Simulation summary

Calculations on La solute atom at the Σ9 (221) symmetric tilt grain boundary about the [1-10] axis in body-centred cubic Mo (one solute atom per 0.89 nm²) with RPBE (remark: the same calculation in r2SCAN missed its lab check) yield a ΔE_seg for the most stable segregation site, bulk Mo substitutional reference (negative = attractive) of -3.19 eV.

Calculations on Na_Zn–Cu_Zn in zinc oxide (charge -1, spin 1/2, about Cs symmetry, nucleus: Cu with 4 O at 1.86 to 2.00 Å, part of the defect and with the most spin) with r²SCAN on HSE06 geometries (remark: transition-metal guests' couplings missed their lab check; much of the isotropic part may be the PAW potential's error; the orbital term is left out, and may be large) yield a ⁶³Cu isotropic hyperfine constant of -165 MHz.

Calculations on an O atom (bonded to 3 In and 1 Zn; 3.29 Å from the defect) at interstitial H (charge -1; as H on metal; nearest metals Zn at 1.6 Å, Zn at 1.8 Å, Zn at 3.0 Å, Zn at 3.6 Å and Ga at 3.7 Å) in amorphous In-Ga-Zn-O (In:Ga:Zn = 3:1:2) with r2SCAN meta-GGA (remark: such values missed their lab check; a learned potential made the glass; usually not the lowest form at this charge; includes a lasting rearrangement of the glass) yield an oxygen-17 quadrupolar coupling C_Q of -1.33 MHz and an EFG asymmetry parameter η of 0.66.

With HSE06 on r²SCAN geometries, we obtain for an O atom (bonded to 1 In and 3 Zn; 3.65 Å from the defect) at an O vacancy (charge +2; the missing O was bonded to 1 In and 3 Zn; nearest metals Zn at 2.1 Å, Zn at 2.1 Å, In at 2.5 Å, Zn at 2.8 Å and In at 3.3 Å) in amorphous In-Zn oxide (In:Zn = 1:3) (remark: such values missed their lab check; a learned potential made the glass) an oxygen-17 quadrupolar coupling C_Q of -2.77 MHz.

Calculations on an N atom (in C4H12N2Sb; bonded to 2 C and Sb, and to Hf of the surface; one of 2 alike) of the adsorbed product of the step O-H* + Sb(NMe2)3 → O-Sb(NMe2)2* + HNMe2 on hydroxyl-covered monoclinic HfO2(-111) with OH densities of 2.3 nm⁻² (terminal) and 2.3 nm⁻² (bridging) (coverage 0.76 per nm²) with PBEsol ΔSCF on r²SCAN+rVV10 geometries (remark: its lab check passed, but had no case like this; the product may have lower forms; less sure, as electrons probably drifted into a level that the hole pulls down) yield a BE(N 1s) relative to E_vac of the surface prior to adsorption (single-line experimental calibration) of 404.00 eV.

Calculations on a free-standing (001) slab of antipolar orthorhombic (Pbca) ZrO2 with 6 cation layers (indexed on a 10.1 × 5.3 × 5.1 Å cell, bare, doped with 2 N for O and 1 O vacancy per 53 Å² cell, dopants in the middle layers) with LDA on r²SCAN+rVV10 geometries (remark: not checked against measurements; the doped film is only metastable; includes a rearrangement of a face) yield a dopant solution energy referenced to NH3 (taken up) and H2O (released) of 3.090 eV per N and a doping-induced change in vacuum-level offset (absolute value) of 0.70 eV.

With rev-vdW-DF2, we obtain for the reaction HI* → H* + I* on Al/Cu-terminated θ-CuAl2(101) (remark: not checked against measurements) a Δ_rE for separately adsorbed species of -1.68 eV.

With r²SCAN-D4//ωB97X-D3(BJ), we obtain for the vapor-phase oxidative addition (OA) step RhCl3 + Cl2 → RhCl5 (remark: the same calculation in ωB97M-V missed its lab check on activation energies; a ground state's spin is unsure; spin-contaminated) a ΔH‡(298 K) relative to separated reactants on the singlet surface of -20.1 kJ/mol.

With r²SCAN+rVV10, we obtain for a bilayer of GaSe-type GaInS2 (S-In-Ga-S from the bottom) on SnSe2 with its upper layer shifted 5/6 of the cell's long diagonal from AbC CaaC stacking (sites lettered from the bottom, anions in capitals, strained to a common lattice, AbC AbbA is at 1/3) (remark: not checked against measurements) an energy relative to AbC AbbA stacking of 45.14 meV per unit cell, an interlayer distance between facing atomic planes of 3.513 angstrom and a potential step (top vacuum minus bottom vacuum) of 332.3 mV.

With r²SCAN+rVV10, we obtain for F adsorbed on clean Cu(100), coverage 1.0 nm⁻² (1.01 nm² cell) an avg. Bader partial charge, added F on 2 Cu of -0.72 e and an average F–Cu distance for added F with 2 bonded Cu neighbours of 1.947 angstrom.

With HSE06 on r²SCAN geometries, we obtain for hexagonal silicon in P6_3/mmc (hexagonal-diamond structure, in tension along [2-1-10], other stresses relaxed) (remark: on a coarse k-mesh that may miss the band edges) a band-gap energy at the highest point of the r2SCAN stress–strain curve of 0.00 eV.

Calculations on an O atom (bonded to 1 Ga and 3 Zn at 1.92 to 2.09 Å) in Ga-Zn-O in the amorphous phase (Ga:Zn at. ratio 1:1) (defect-free, quenched sample 5) with LAK on r²SCAN geometries (remark: such values missed their lab check; a learned potential made the glass) yield an oxygen-17 quadrupolar coupling C_Q of -2.42 MHz.

Calculations on an O atom (neighbours Zn at 1.92 Å (which has 4 O), Ga at 1.95 Å (4 O), In at 2.19 Å (5 O), In at 2.46 Å (6 O); 2.85 Å from the defect) at an O vacancy (charge 0; the missing O was bonded to 1 In and 2 Ga; nearest metals Ga at 1.6 Å, In at 1.7 Å, Ga at 2.2 Å, Zn at 2.9 Å and In at 3.1 Å) in amorphous In-Ga-Zn oxide (In:Ga:Zn = 2:3:1) with r²SCAN with a full core hole (remark: such values missed their lab check; a learned potential made the glass) yield an E_onset(with defect) − E_onset(without defect) for the same atom's O K-edge absorption of -0.09 eV and an O K-edge absorption centroid shift relative to the same atom without the defect of 0.06 eV.

Calculations on a C atom (in a molecule with no bond to the surface; bonded to 3 H and O) of intact adsorbed SiMe3(OMe) on Ru(0001)-(2×2) with 0.25 ML of O in hcp sites (coverage 0.99 per nm²) with r²SCAN on r²SCAN+rVV10 geometries yield an atoms-in-molecules (AIM) charge on C in the ground state of 0.43 e, a net Bader charge of the core-ionized carbon atom, core-hole charge included of -0.62 e and a Bader electrons gained by the adsorbate upon core-hole creation (overestimates the charge transfer) of 0.30.

With r²SCAN+rVV10 with HSE06 band edges, we obtain for Sn on Se's site in MgZnSe2 in P-4m2 (an ordered alloy, with the pure elements as reservoirs) (remark: not checked against measurements) a defect formation energy with E_F halfway between the VBM and CBM of 4.55 eV and a lowest-formation-energy charge state at midgap of 0.00 e.

Calculations on Ni_Si in zinc-blende SiGe (an ordered alloy, charge +1, spin 1/2, about C3v symmetry, nucleus: Ge with 4 Si at 2.40 Å, 6.04 Å from the atom with the most spin, mean of 3 alike) with PBEsol on HSE06 geometries (remark: sensitive to the k-mesh; the isotropic part lacks core polarization) yield a ⁷³Ge isotropic HF parameter a of -5.06 MHz and a ⁷³Ge axial hyperfine parameter b (defined by A∥ = a + 2b) of -1.53 MHz.

Calculations on bond scission in CH3C(CH2)(CH3)N* yielding CH3C(CH2)CH3* + N* on Si-terminated Mo3Si(110) after adsorption of an additional 14.8 Si atoms nm⁻² (1.35 nm² cell) with harmonic transition-state theory on rev-vdW-DF2 (remark: this method missed its lab check on clean surfaces' barriers; the surface itself rearranges; the layer rearranges into a higher form than its reference, and a lower one may exist; an adsorbed state may be short-lived; the layer rearranges into a lower form than its reference; the layer has a lower arrangement that the search missed; the barrier may be too low, as DFT didn't follow the whole path) yield a log₁₀(k_−1/s⁻¹), reverse step, per site with θ = 1 for each reacting adsorbate, T = 300 °C of 3.0.

With r²SCAN on HSE06 geometries, we obtain for O_N–Ge_Al in aluminum nitride (charge +1, spin 1/2, about Cs symmetry, nucleus: Al with 1 O at 1.84 Å and 3 N at 1.86 to 1.89 Å, 3.3 Å from the atom with the most spin) (remark: this charge is never the stable one) a ²⁷Al nuclear quadrupole coupling constant (NQCC) of 10.1 MHz and a spin density integrated over the atom's Voronoi cell of 0.001 electrons.

With DD-PBE0 on HSE06 geometries, we obtain for S_P–O_P in gallium phosphide (charge +1, spin 1/2, about Cs symmetry, nucleus: Ga with 2 P at 2.37 Å and 1 S at 2.46 Å, with the most spin) (remark: this charge is never the stable one) a spin density integrated over the atom's Voronoi cell of 0.392 electrons.

Calculations on Mo_Ga in monoclinic gallium oxide (tetrahedral Ga site, charge +1, 2 unpaired electrons, no free-carrier scattering, 1e20 defects/cm³, 300 K, relaxation-time approximation) with r²SCAN + T-matrix and Boltzmann transport (remark: this method missed its lab check on dopants that give free carriers; the defect's scattering is probably a little low; leaves out scattering by the defect's spin or reorientation) yield an upper cutoff frequency for 50% of the cumulative phonon thermal conductivity of 2.5 THz and a cutoff phonon mean free path for 50% accumulation of κ_lat of 31 nm.

With RPBE//rev-vdW-DF2, we obtain for the reaction SiHN(C(CH3)(NCH3))(CH3)* → Me-amd* + SiH* on Co/Si-terminated CoSi2(110) (Me-amd: N,N'-dimethylacetamidinate) (remark: not checked against measurements) a Δ_rE for separately adsorbed species of -0.92 eV.

Calculations on Ga single atom + V_Se(top) in free-standing InSe monolayer (where it lands from above, in a periodic sheet of 63 atoms) with r²SCAN+rVV10 yield an ε_HOMO relative to E_vac on the atom's side of -4.81 eV and an E_LUMO vs. vacuum level on the side with the atom of -4.34 eV.

With r2SCAN meta-GGA, we obtain for Si diffusion along the Σ3 (111)[1-10] symmetric tilt grain boundary in bcc W (remark: this method missed its lab check) an E_m of the Si interstitial/interstitialcy along [1-10] of 2.43 eV and an E_m of the Si interstitial/interstitialcy along [11-2] of 2.43 eV.

Calculations on the gas-phase ligand exchange Nb(CH3)Cl4 + Al(CH3)3 → Nb(CH3)2Cl3 + Al(CH3)2Cl with CCSD(T)//ωB97X-D3(BJ) (remark: not checked against measurements) yield a molar reaction enthalpy Δ_rH at T = 298 K of -44.8 kJ/mol.

Calculations on P63mc 4H-SiC with 0.781% substitution of Si by In (3.8×10²⁰ cm⁻³) (periodic array of neutral dopants, site beside 4 C (hexagonal), at the undoped r2SCAN lattice, site symmetry 3m, no spin-orbit coupling) with TASK on r²SCAN geometries (remark: not checked against measurements; another form is close in energy, and other methods may prefer it; its carriers are neither clearly free nor bound) yield a shift of the conduction band minimum on doping, referenced to the host atomic cores of 0.025 eV, a spectral weight P_Km(k) of the conduction band edge state of 98 %, an In share of the CB edge of 0.5 % and a spin splitting at the bottom of the conduction band (E_minority − E_majority) of 0.001 eV.

Calculations on tetragonal (P42/nmc) Hf0.5Zr0.5O2:Tm with Tm at a cation-site fraction of 6.25% and compensating V_O at an O-site fraction of 1.56% (stress-free, one quasi-random Hf15Zr15Tm2O63 cell) with r2SCAN meta-GGA (remark: not checked against measurements) yield an average high-frequency dielectric constant ε_∞ of 4.85.

With r2SCAN meta-GGA, we obtain for B on a Si site at the Si-terminated CoSi2(111)/N-terminated wurtzite AlN(000-1) coincidence interface (one solute atom per 1.10 nm², matched at 9:13 surface cells, rotated by 13.9°, AlN strained by 0.7% and 0.7%) (remark: not checked against measurements; an idealized interface, with no sites tried inside the AlN; the conductor would break within itself first) a bulk-to-free-surface segregation energy of a substitutional solute, bulk CoSi2 to CoSi2 fracture surface (negative ⇒ segregation favoured) of -0.82 eV.

Calculations on the ligand transfer F* + SiCl4 → Cl* + SiFCl3, which hands Cl to a top Ga atom (originally bonded to 5 F; already with 2 Cl in place of as many F) on GaF3(01-12) at its fivefold site (2.01 nm² cell) with HSE06-D3(BJ)//r²SCAN+rVV10 (remark: not checked against measurements) yield an E_ads before reaction (negative = bound) of -0.65 eV.

With collision-limit rate theory on ωB97M-V//ωB97X-D3(BJ), we obtain for the gas-phase ligand exchange CoCl2 + (CH3)3CNH2 → Co((CH3)3CNH)Cl + HCl (remark: this method missed its lab check on rates; no saddle was found, and the real rate may be far lower; the pair may be trapped as a complex) an upper bound on log10(reaction probability per collision) at 100 °C (high-pressure limit) of -11.8, an upper bound on log10(reaction probability per collision) at 200 °C (high-pressure limit) of -9.4, an upper bound on log10(reaction probability per collision) at 300 °C (high-pressure limit) of -7.8 and an upper bound on log10(reaction probability per collision) at 400 °C (high-pressure limit) of -6.7.

Calculations on an orthorhombic (Pca2_1) ZrO2(001) ferroelectric capacitor with Hf(0001) electrodes at zero bias (8 cation planes thick, hcp Hf strained to fit the film, abrupt single-domain model, polarization counted from cubic fluorite) with TASK on r²SCAN+rVV10 geometries (remark: not checked against measurements) yield an out-of-plane E-field in the film (negative if depolarizing) of -0.7 MV/cm.

With PBE0-D3(BJ)//ωB97X-D3(BJ), we obtain for the gas-phase dissociative electron attachment e⁻ + PH2(hmds) → PH(hmds) + H⁻ (hmds: bis(trimethylsilyl)amido) (remark: not checked against measurements) a thermochemical threshold at 0 K of 2.45 eV.

Calculations on Cl diffusion along the coincidence interface of Cu(111) with Ta-terminated trigonal Ta2N(0001) (matched at 13:9 surface cells, rotated by 13.9°, Ta2N strained by -1.2% and -1.2%) with RPBE (remark: the same calculation in r2SCAN missed its lab check; an idealized interface) yield an energy difference between substitutional Cl and the most stable state of Cl there of 0.32 eV and a ΔE(Cl_Cu–V_Cu) vs. the lowest-energy Cl configuration there of 0.00 eV.